Simulation summary

Within r²SCAN, VTiAs2 [Pmc21] is found to have a mass per unit volume of 6.300 g cm⁻³, a nearest-neighbor distance averaged over all atoms of 2.479 Å, a lattice parameter along the a axis of 3.449 Å, a b-axis lattice constant of 6.322 Å, a c-axis lattice parameter of 6.012 Å and a ⟨dNN⟩ (Ti site, 10-fold coordination) of 2.790 Å.

trigonal Sn4Pb intermetallic [P-3m1] was studied in GGA-PBEsol, where its mass per unit volume equals 8.337 g cm⁻³, its nearest-neighbor distance averaged over all atoms equals 3.296 Å, its lattice parameter along the a axis equals 3.403 Å and its ⟨dNN⟩ (Sn site, 12-fold coordination) equals 3.365 Å.

CO [Fm-3m] was studied in rev-vdW-DF2, where its mass per unit volume equals 2.984 g cm⁻³, its nearest-neighbor distance averaged over all atoms equals 1.983 Å, its lattice parameter along the a axis equals 3.965 Å and its smallest separation between any carbon atom and another atom equals 1.983 Å. As measured, CO (α, P213) has a density of 1.028 g/cm³ (21 K).

cubic plutonium silicide (PuSi) [Fm-3m] was studied in GGA-PBEsol (remark: not the ground state), where its mass per unit volume equals 9.771 g cm⁻³, its nearest-neighbor distance averaged over all atoms equals 2.849 Å, its lattice parameter along the a axis equals 5.698 Å and its smallest separation between any plutonium atom and another atom equals 2.849 Å. Experimentally, PuSi (FeB type, Pnma) has a density of 10.15 g/cm³ (from X-ray cell).

orthorhombic cobalt chromium antimonide (CoCrSb) [Pnma] was studied in GGA-PBEsol, where its mass per unit volume equals 8.802 g cm⁻³, its nearest-neighbor distance averaged over all atoms equals 2.500 Å, its lattice parameter along the a axis equals 5.342 Å, its b-axis lattice constant equals 3.599 Å, its c-axis lattice parameter equals 9.134 Å and its ⟨dNN⟩ (Co site, 15-fold coordination) equals 2.952 Å.

tetragonal Mn3Fe2Ni intermetallic [I4/mmm] was studied in GGA-PBEsol, where its mass per unit volume equals 8.417 g cm⁻³, its nearest-neighbor distance averaged over all atoms equals 2.421 Å, its lattice parameter along the a axis equals 3.972 Å, its c-axis lattice parameter equals 16.77 Å and its ⟨dNN⟩ (Mn site, 8-fold coordination) equals 2.428 Å.

monoclinic InGaAl4Sb2As4 [C2/m] was studied in r²SCAN, where its mass per unit volume equals 5.479 g cm⁻³, its nearest-neighbor distance averaged over all atoms equals 2.591 Å, its lattice parameter along the a axis equals 6.685 Å, its b-axis lattice constant equals 12.14 Å, its c-axis lattice parameter equals 6.700 Å and its angle between the a and c axes of the conventional cell equals 111.3 deg.

Within GGA-PBEsol, trigonal ytterbium silver phosphide (YbAg2P2) [P-3m1] is found to have a mass per unit volume of 8.009 g cm⁻³, a nearest-neighbor distance averaged over all atoms of 2.565 Å, a lattice parameter along the a axis of 4.092 Å, a c-axis lattice parameter of 6.445 Å and a ⟨dNN⟩ (Ag site, 4-fold coordination) of 2.531 Å.

AuC2N3 [Cmcm] was studied in r²SCAN+D3(BJ), where its mass per unit volume equals 5.308 g cm⁻³, its nearest-neighbor distance averaged over all atoms equals 1.314 Å, its lattice parameter along the a axis equals 3.385 Å, its b-axis lattice constant equals 5.824 Å, its c-axis lattice parameter equals 16.69 Å and its ⟨dNN⟩ (Au site, 2-fold coordination) equals 1.957 Å.

Within r²SCAN, tetragonal WRuNi2 intermetallic [I4/mmm] is found to have a mass per unit volume of 13.38 g cm⁻³, a nearest-neighbor distance averaged over all atoms of 2.573 Å, a lattice parameter along the a axis of 3.639 Å, a c-axis lattice parameter of 7.543 Å and a ⟨dNN⟩ (Ru site, 12-fold coordination) of 2.605 Å.

Within r²SCAN, PtSi2 [Pnnm] is found to have a mass per unit volume of 8.702 g cm⁻³, a nearest-neighbor distance averaged over all atoms of 2.392 Å, a lattice parameter along the a axis of 5.623 Å, a b-axis lattice constant of 6.048 Å, a c-axis lattice parameter of 2.820 Å and a ⟨dNN⟩ (Si site, 4-fold coordination) of 2.442 Å.

Within r²SCAN, Sc4Pt2PdNi [R-3m] is found to have a mass per unit volume of 8.813 g cm⁻³, a nearest-neighbor distance averaged over all atoms of 2.779 Å, a lattice parameter along the a axis of 4.609 Å, a c-axis lattice parameter of 22.58 Å and a ⟨dNN⟩ (Ni site, 8-fold coordination) of 2.798 Å.

monoclinic Y6SiGe5 [C2] was studied in r²SCAN, where its mass per unit volume equals 5.679 g cm⁻³, its nearest-neighbor distance averaged over all atoms equals 2.799 Å, its lattice parameter along the a axis equals 8.958 Å, its b-axis lattice constant equals 10.69 Å, its c-axis lattice parameter equals 5.817 Å and its angle between the a and c axes of the conventional cell equals 104.0 deg.

triclinic MgAg2SiTeSe3 [P1] was studied in r²SCAN, where its mass per unit volume equals 4.956 g cm⁻³ and its nearest-neighbor distance averaged over all atoms equals 2.448 Å.

tetragonal TiCoIrAg intermetallic [P4222] was studied in r²SCAN (remark: doubtful), where its mass per unit volume equals 11.47 g cm⁻³, its nearest-neighbor distance averaged over all atoms equals 2.612 Å, its lattice parameter along the a axis equals 6.316 Å, its c-axis lattice parameter equals 5.905 Å and its ⟨dNN⟩ (Ag site, 8-fold coordination) equals 2.732 Å.

orthorhombic SiCl2F3I [Cmce] was studied in r²SCAN+D3(BJ), where its mass per unit volume equals 2.978 g cm⁻³, its nearest-neighbor distance averaged over all atoms equals 1.960 Å, its lattice parameter along the a axis equals 6.538 Å, its b-axis lattice constant equals 8.250 Å, its c-axis lattice parameter equals 23.40 Å and its ⟨dNN⟩ (Si site, 3-fold coordination) equals 1.556 Å.

Within r²SCAN, orthorhombic B3Al4As6P [Imm2] is found to have a mass per unit volume of 4.003 g cm⁻³, a nearest-neighbor distance averaged over all atoms of 2.253 Å, a lattice parameter along the a axis of 3.678 Å, a b-axis lattice constant of 3.688 Å, a c-axis lattice parameter of 37.96 Å and a ⟨dNN⟩ (P site, 2-fold coordination) of 2.123 Å.

Within GGA-PBEsol, In4AlN4Sb [Imm2] is found to have a mass per unit volume of 6.347 g cm⁻³, a nearest-neighbor distance averaged over all atoms of 2.172 Å, a lattice parameter along the a axis of 3.368 Å, a b-axis lattice constant of 3.370 Å, a c-axis lattice parameter of 30.61 Å and a ⟨dNN⟩ (N site, 4-fold coordination) of 2.096 Å.

Within HSE, orthorhombic sodium actinium lead sulfide (NaAcPb2S4) [F222] is found to have a mass per unit volume of 6.170 g cm⁻³ and a nearest-neighbor distance averaged over all atoms of 2.963 Å.

MnH2 [Fm-3m] was studied in GGA-PBEsol, where its mass per unit volume equals 5.513 g cm⁻³, its nearest-neighbor distance averaged over all atoms equals 1.773 Å, its lattice parameter along the a axis equals 4.094 Å and its ⟨dNN⟩ (Mn site, 6-fold coordination) equals 1.773 Å.

Within r²SCAN, orthorhombic scandium indium telluride (ScIn2Te4) [Imma] is found to have a mass per unit volume of 5.518 g cm⁻³, a nearest-neighbor distance averaged over all atoms of 2.894 Å, a lattice parameter along the a axis of 8.615 Å, a b-axis lattice constant of 8.739 Å, a c-axis lattice parameter of 12.55 Å and a ⟨dNN⟩ (Te site, 4-fold coordination) of 2.957 Å.

D03 Cu3Al (biaxially strained by -1.5% in the (110) plane) was studied in r²SCAN, where its mass per unit volume equals 7.624 g cm⁻³, its nearest-neighbor distance averaged over all atoms equals 2.467 Å, its shortest Al–X distance (X in the first shell) equals 2.467 Å, its longest Al–neighbour distance in the first coordination sphere equals 2.508 Å and its strain along the (110) plane normal equals 0.980 %.

Within HSE06+D3, hexagonal RuN3O3I [P63mc] is found to have a mass per unit volume of 3.072 g cm⁻³, a nearest-neighbor distance averaged over all atoms of 1.426 Å, a lattice parameter along the a axis of 7.635 Å, a c-axis lattice parameter of 6.810 Å and an average distance from the I site to the atoms in its nearest-neighbour shell of 2.686 Å.

Within r²SCAN, monoclinic Ti3ZrRu4 intermetallic [C2/m] is found to have a mass per unit volume of 8.750 g cm⁻³, a nearest-neighbor distance averaged over all atoms of 2.653 Å, a lattice parameter along the a axis of 8.829 Å, a b-axis lattice constant of 6.238 Å, a c-axis lattice parameter of 9.849 Å and an angle between the a and c axes of the conventional cell of 116.6 deg.